DFT results

Within MACE-MPA-0 (machine-learned potential), monoclinic W<sub>2</sub>MoSi<sub>6</sub> (C2/m) (remark: without LO-TO splitting) is found to have an ω<sub>max</sub>(Γ) of 397 cm-1. orthorhombic ReCoP (Pnma) was studied in CHGNet 0.3.0 (machine-learned potential) (remark: doubtful: it relaxed to a cell whose proportions differ from the given one's by over 8%), where its volume per atom equals 12 Å³/atom. indium gallium aluminum phosphide (InGaAl4P6) (C222, #21) was studied in GW (G₀W₀@PBE), where its calculated energy gap equals 2.2 eV. Within GGA-PBEsol, orthorhombic MgZn<sub>2</sub>O<sub>3</sub> (Imm2) is found to have a formation energy of -1.9 eV per atom. trigonal TaMoS<sub>3</sub>Se (P3m1) was studied in PBE+D3(BJ), where its formation energy equals -1.0 eV per atom. rhombohedral Ge<sub>5</sub>SiN<sub>8</sub> (R-3m) was studied in RPBE, where its calculated energy gap equals 2.1 eV. alpha-lead(II) oxide (P4/nmm) was studied in rev-vdW-DF2, where its unit-cell edge length a equals 4.033 angstrom, its lattice parameter c equals 5.038 angstrom, its mass per unit volume equals 9.047 g/cm3 and its mean nearest-neighbour distance equals 2.341 angstrom. In the lab, PbO (P4/nmm) shows a = 3.972, c = 5.018 Å and a density of 9.3 g/cm³ (litharge (tetragonal)). Within LDA, hexagonal VSeTe (P-6m2) (-2.4% isotropic strain within the (0001) plane) is found to have a density of states within about 0.2 eV of the Fermi energy of 0.914 states/eV per atom, a spin polarisation near the Fermi level of -13.74 % and a maximum atom-resolved spin moment of 0.592 μB. Within GGA-PBEsol, hexagonal W<sub>3</sub>AlC<sub>2</sub> (P6<sub>3</sub>/mmc) (under uniaxial strain of -2.4% in the [0001] direction, other dimensions fixed) is found to have a calculated energy gap of 0.0 eV. Within MACE-MPA-0 (machine-learned potential), rhombohedral YFe<sub>3</sub> (R-3m) (-0.8% isotropic strain within the (0001) plane) is found to have an E(ε) − E(0) of 1.060 meV per atom and a mean in-plane normal stress in the tension-positive convention of -1.364 GPa. monoclinic MnFeB<sub>2</sub> (P2<sub>1</sub>/m) was studied in GGA-PBEsol, where its formation energy equals -0.5 eV per atom. orthorhombic ErV<sub>2</sub>CoH<sub>6</sub> (Amm2) was studied in LDA (remark: not the ground state), where its formation energy equals -0.3 eV per atom. cubic Mg<sub>3</sub>ZnTe<sub>4</sub> (P-43m) was studied in PBE0@PBE, where its calculated direct band gap equals 3.289 eV. monoclinic Mg<sub>3</sub>CdCu<sub>4</sub>O<sub>8</sub> (Pm) was studied in GGA-PBEsol, where its volume per atom equals 12 Å³/atom. 2H-tin disulfide (P-3m1) was studied in HSE06, where its calculated energy gap equals 2.0 eV. In the lab, it shows a band gap of 2.21 eV (CdI2 type, single crystal, 300 K, indirect, allowed transitions, optical absorption). Within GGA-PBE, trigonal ZrWMo<sub>2</sub>N<sub>4</sub> (P-3m1) is found to have a formation energy of -0.6 eV per atom. CdZnSSe (Cm) (+3% biaxial strain in the (010) plane, other dimensions held) was studied in GGA-PBE, where its reciprocal of the direction-averaged inverse hole effective mass equals 0.265 m_0, its E(ε) − E(0) equals 15.57 meV per atom and its mean in-plane normal stress in the tension-positive convention equals 3.381 GPa. Within PET-OMat-S (machine-learned potential), tetragonal EuIrGe<sub>3</sub> (I4mm) is found to have a volume per atom of 20 Å³/atom. orthorhombic Hf<sub>2</sub>ZrCN<sub>2</sub> (Imm2) (+2% isotropic strain within the (001) plane) was studied in LDA, where its longest center-to-vertex distance in the Zr coordination polyhedron equals 2.317 angstrom and its strain perpendicular to the (001) plane equals -1.167 %. orthorhombic Nd<sub>2</sub>VB<sub>2</sub> (Pnma) was studied in GGA-PBE, where its unit-cell edge length a equals 6.866 angstrom, its b lattice parameter equals 5.431 angstrom and its lattice parameter c equals 10.87 angstrom. tetragonal RhCuAl<sub>4</sub> (P4/mmm) was studied in GGA-PBEsol, where its volume per atom equals 16 Å³/atom. CsCdF2I (Pmmm, #47) was studied in PBE+D3(BJ), where its calculated energy gap equals 2.3 eV. An ultrathin sheet of In<sub>3</sub>AlGa<sub>2</sub>Se<sub>6</sub> (under an in-plane biaxial strain of +4.8%) was studied in GGA-PBEsol, where its electron band mass equals 0.17 m_0. zincite (zinc oxide) (-0.75% isotropic strain within the (0001) plane) was studied in PW91, where its calculated direct band gap equals 0.957 eV. Experiment gives unstrained ZnO (adamantine, P63mc) a band gap of 3.3 eV (300 K).